First-principles data

Q: What does r2SCAN on HSE06 geometries give for a substitutional Cd atom in diamond cubic silicon (#227) (charge 0, spin 1, about C3v symmetry, nucleus: Cd with 4 Si at 2.47 to 2.58 Å, part of the defect, 2.57 Å from the atom with the most spin) (remark: the ground state is unsure)?
A: The local spin population from Voronoi analysis is 0.216 electrons.